r2SCAN + SOC run on zinc tungstate (ZnWO4) in P2_1/c, n-type carriers (remark: The undoped crystal's own electrons and holes change the coefficient by 10 μV/K or more up to 10¹⁸ per cm³ at 900 K, and the second set's often at heavier doping and lower temperature too. Those values hang on the gap, and on giving electrons and holes the same relaxation time. r2SCAN usually makes a gap too narrow. HSE06 gives these bands a gap of 2.03 eV) finished: thermopower at 300 K for a doping level of 1e+18 cm⁻³ = -492 μV K⁻¹, thermopower at 300 K for a doping level of 1e+19 cm⁻³ = -299 μV K⁻¹, thermopower at 300 K for a doping level of 1e+20 cm⁻³ = -134 μV K⁻¹, thermopower at 300 K for a doping level of 1e+21 cm⁻³ = -25 μV K⁻¹
r2SCAN + SOC run on CuScAs2O7 in C2, n-type carriers (remark: The undoped crystal's own electrons and holes change the coefficient by 10 μV/K or more up to 10¹⁸ per cm³ at 600 K and up to 10¹⁹ at 900 K, and the second set's often at heavier doping and lower temperature too. Those values hang on the gap, and on giving electrons and holes the same relaxation time. r2SCAN usually makes a gap too narrow. HSE06 gives these bands a gap of 2.11 eV) finished: thermopower at 300 K for a doping level of 1e+18 cm⁻³ = -398 μV K⁻¹, thermopower at 300 K for a doping level of 1e+19 cm⁻³ = -208 μV K⁻¹, thermopower at 300 K for a doping level of 1e+20 cm⁻³ = -66 μV K⁻¹
r2SCAN + SOC run on C5H5N2NaO4 in P-1, n-type carriers (remark: The electrons are so heavy that they may hop rather than move in bands, which the calculation assumes) finished: thermopower at 300 K for a doping level of 1e+18 cm⁻³ = -733 μV K⁻¹, thermopower at 300 K for a doping level of 1e+19 cm⁻³ = -535 μV K⁻¹, thermopower at 300 K for a doping level of 1e+20 cm⁻³ = -337 μV K⁻¹, thermopower at 300 K for a doping level of 1e+21 cm⁻³ = -141 μV K⁻¹
r2SCAN + SOC run on Sr3MgPtO6 in R-3c, hole carriers (remark: The holes are so heavy that they may hop rather than move in bands, which the calculation assumes) finished: thermopower at 300 K for a doping level of 1e+18 cm⁻³ = 749 μV K⁻¹, thermopower at 300 K for a doping level of 1e+19 cm⁻³ = 551 μV K⁻¹, thermopower at 300 K for a doping level of 1e+20 cm⁻³ = 352 μV K⁻¹, thermopower at 300 K for a doping level of 1e+21 cm⁻³ = 153 μV K⁻¹
HSE06 + SOC run on C8H10CdK2N2 in C2/c, hole carriers finished: thermopower at 300 K for a doping level of 1e+18 cm⁻³ = 672 μV K⁻¹, thermopower at 300 K for a doping level of 1e+19 cm⁻³ = 474 μV K⁻¹, thermopower at 300 K for a doping level of 1e+20 cm⁻³ = 274 μV K⁻¹, thermopower at 300 K for a doping level of 1e+21 cm⁻³ = 65 μV K⁻¹
r2SCAN + SOC run on monoclinic cadmium hydroxide, hole carriers finished: thermopower at 300 K for a doping level of 1e+18 cm⁻³ = 772 μV K⁻¹, thermopower at 300 K for a doping level of 1e+19 cm⁻³ = 574 μV K⁻¹, thermopower at 300 K for a doping level of 1e+20 cm⁻³ = 378 μV K⁻¹, thermopower at 300 K for a doping level of 1e+21 cm⁻³ = 195 μV K⁻¹
r2SCAN + SOC run on Sb2S3 in P21/c, electrons finished: thermopower at 300 K for a doping level of 1e+18 cm⁻³ = -505 μV K⁻¹, thermopower at 300 K for a doping level of 1e+19 cm⁻³ = -311 μV K⁻¹, thermopower at 300 K for a doping level of 1e+20 cm⁻³ = -146 μV K⁻¹, thermopower at 300 K for a doping level of 1e+21 cm⁻³ = -57 μV K⁻¹
r2SCAN + SOC run on Ca4SiN4 in P2_1/c, hole carriers (remark: The holes are so heavy that they may hop rather than move in bands, which the calculation assumes) finished: thermopower at 300 K for a doping level of 1e+18 cm⁻³ = 688 μV K⁻¹, thermopower at 300 K for a doping level of 1e+19 cm⁻³ = 490 μV K⁻¹, thermopower at 300 K for a doping level of 1e+20 cm⁻³ = 295 μV K⁻¹, thermopower at 300 K for a doping level of 1e+21 cm⁻³ = 112 μV K⁻¹